{"formula": "TaFe", "sg": "Pm-3m", "xc": "DFT (PBEsol)", "V/N [Å³/atom]": 13.9}
{"formula": "fcc Pd", "case": "Fe_Pd, substituted fraction x = 1/27", "xc": "DFT (PBEsol)", "substitution energy E_sub [eV]": 1.01}
{"formula": "Pt3Ge", "sg": "C2/m", "case": "(010) surface, 7.8 Å film", "xc": "DFT (PBEsol)", "mean nearest-neighbour distance [Å]": 2.461, "extent of the slab's atomic coordinates along the surface normal [Å]": 7.192, "minimum interatomic distance [Å]": 2.395}
{"formula": "alpha-TiO", "sg": "C2/m, No. 12", "xc": "DFT (PBEsol)", "density of states within about 0.2 eV of the Fermi energy [states/eV per atom]": 0.391}